When Te at the I position (Te_I) (site 2 of 2) in Cs₄AgI₃ in Cmmm, #65 (1 in every 12 substituted) is calculated with r2SCAN+D4 (remark: doubtful: it includes the strain energy of another functional's geometry), the substitution energy E_sub is 2.64 eV. We ran PET-MAD-S 1.6 (machine-learned potential) on Nb at the Hf position (Nb_Hf) in VHf₂TaC₄ in R3̄m, #166 (1 in every 8 substituted) and found that its substitution energy E_sub is 0.85 eV. We ran DFT (r2SCAN) on Ni at the Co position (Ni_Co) in Be₄CoAl in F4̄3m, #216 (1 in every 8 substituted) and found that its substitution energy E_sub is 0.20 eV. When Rh at the Zn position (Rh_Zn) in zinc(II) oxide (1 in every 18 substituted) is calculated with hybrid DFT (HSE06) (remark: doubtful: it includes the strain energy of another functional's geometry), the substitution energy E_sub is 3.34 eV. We ran r2SCAN+SOC on Lu at the Y position (Lu_Y) (next to 3 As, 2 Bi and 1 Se) in Y₄BiAs₂Se in P2/m, #10 (1 in every 16 substituted) (remark: doubtful: it includes the strain energy of another functional's geometry) and found that its substitution energy E_sub is 0.36 eV. We ran hybrid DFT (HSE06) on Sn at the Al position (Sn_Al) in Al₆Ge₅ in R3̄c, #167 (1 in every 24 substituted) (remark: doubtful: it includes the strain energy of another functional's geometry) and found that its substitution energy E_sub is 1.19 eV. We ran MACE-MPA-0 (machine-learned potential) on Ta at the Nb position (Ta_Nb) in L10 NbIr (1 in every 16 substituted) and found that its substitution energy E_sub is -0.21 eV. When Rb at the Ba position (Rb_Ba) in BaPtAuAs₂ in Cmme, #67 (1 in every 6 substituted) is calculated with DFT (r2SCAN), the substitution energy E_sub is 2.31 eV. We ran DFT (r2SCAN) on Hg at the Al position (Hg_Al) (site 1 of 2) in ordered Ga₀.₂₅Al₀.₇₅As in I4̄2m, #121 (1 in every 12 substituted) and found that its substitution energy E_sub is 2.22 eV. When Li at the Mg position (Li_Mg) in Ca₂MgRuO₆ in C2/m, #12 (1 in every 4 substituted) is calculated with DFT (PBEsol), the substitution energy E_sub is 2.49 eV. We ran TM on Si substituting for Al (site 6 of 6) in CoCu3Al6 in P3m1 (1 in 18) (remark: doubtful: it includes the strain energy of another functional's geometry) and found that its substitution energy E_sub is 0.58 eV. When P at the Se position (P_Se) in Ga₂Se₂Te in I4₁md, #109 (1 in every 12 substituted) is calculated with BEEF-vdW (remark: doubtful: it includes the strain energy of another functional's geometry), the substitution energy E_sub is 1.57 eV. When Ga at the C position (Ga_C) in Sc₂C₃N₆ in R3̄c, #167 (1 in every 12 substituted) is calculated with SevenNet-l3i5+D3(BJ) (machine-learned potential), the substitution energy E_sub is 2.53 eV. When Ti substituting for Y in Y2Fe3Si in P63/mmc (1 in 12) is calculated with DFT (PBEsol) (remark: doubtful), the substitution energy E_sub is -0.31 eV. When Sb substituting for Cd (site 1 of 2) in MgCdTe2 in Cm (1 in 12) is calculated with DFT (PBEsol), the substitution energy E_sub is 2.19 eV. When Ga substituting for Hg in HgB4O7 in Pmn21 (1 in 4) is calculated with WC (remark: doubtful: it includes the strain energy of another functional's geometry), the substitution energy E_sub is -0.28 eV. We ran SevenNet-l3i5 (machine-learned potential) on Se at the S position (Se_S) in titanium(IV) sulfide in I4₁/amd, #141 (1 in every 32 substituted) and found that its substitution energy E_sub is 0.26 eV. When Cd substituting for Ag in CaAg2Se2 in P-3m1 (1 in 12) is calculated with PET-OMat-S (machine-learned potential), the substitution energy E_sub is 0.10 eV. When Ge substituting for Al in PdAl in P213 (1 in 16) is calculated with DFT (r2SCAN) (remark: doubtful), the substitution energy E_sub is 0.96 eV. We ran vdW-DF3-opt2 on W at the Ti position (W_Ti) (site 3 of 3) in MgTi₅N₆ in C2/m, #12 (1 in every 15 substituted) (remark: doubtful: it includes the strain energy of another functional's geometry) and found that its substitution energy E_sub is 3.17 eV. When Mg at the Zn position (Mg_Zn) in Y₄Au₃Zn in P4/mmm, #123 (1 in every 4 substituted) is calculated with DFT (PBEsol), the substitution energy E_sub is 0.65 eV. We ran DFT (PBEsol) on As substituting for S (next to 1 Cu, 1 Hf and 2 Sc) in ScCuHfS4 in Imma (1 in 16) and found that its substitution energy E_sub is 2.62 eV. When Cd at the Ga position (Cd_Ga) in Ag₆ZnGa in P4/mmm, #123 (1 in every 4 substituted) is calculated with hybrid DFT (HSE06), the substitution energy E_sub is -0.19 eV. We ran hybrid DFT (HSE06) on Nb substituting for Mo (8-fold site) in TaMo4 in I4/mmm (1 in 20) (remark: doubtful: it includes the strain energy of another functional's geometry) and found that its substitution energy E_sub is -0.34 eV. We ran r2SCAN+D3(BJ)-ATM on Cd at the In position (Cd_In) in Ti₄InN₂S in P6̄m2, #187 (1 in every 4 substituted) and found that its substitution energy E_sub is 0.30 eV. When Zn substituting for Au (next to 6 Au and 6 Cu) in Au7Cu2 in P-31m (1 in 21) is calculated with hybrid DFT (HSE06), the substitution energy E_sub is -0.37 eV. We ran DFT (PBEsol) on S at the O position (S_O) (next to 3 Hf and 3 Zr) in ordered Hf₀.₇₅Zr₂.₂₅O in R32, #155 (1 in every 8 substituted) and found that its substitution energy E_sub is 2.85 eV. We ran SOGGA11 on Zr at the Hf position (Zr_Hf) (10-fold site) in Hf₂PtGa₂ in C2/m, #12 (1 in every 12 substituted) (remark: doubtful: it includes the strain energy of another functional's geometry) and found that its substitution energy E_sub is -0.17 eV. When Pb at the Ag position (Pb_Ag) (site 6 of 7) in Pd₅Ag₇Sn₃Sb in Pm, #6 (1 in every 14 substituted) is calculated with r2SCAN+SOC (remark: doubtful: it includes the strain energy of another functional's geometry), the substitution energy E_sub is 0.83 eV. When Y substituting for Hf (7-fold site) in Hf5AgSn3 in P63/mcm (1 in 20) is calculated with DFT (r2SCAN), the substitution energy E_sub is -0.53 eV. When B at the P position (B_P) (site 2 of 2) in α-cadmium diphosphide (1 in every 16 substituted) is calculated with DFT (r2SCAN), the substitution energy E_sub is 1.94 eV. We ran PET-OMat-S (machine-learned potential) on Au at the Zn position (Au_Zn) in Sc₄ZrZn in P4/mmm, #123 (1 in every 4 substituted) and found that its substitution energy E_sub is -0.80 eV.